At the HSE06 on r2SCAN geometries level, the CTB on (111) in ZnSe (space group F-43m) (a rotation twin, under 2% tensile biaxial strain in the plane, repeated every 36 Å) (remark: not checked against measurements) shows a calculated E_g without the fault of 2.171 eV.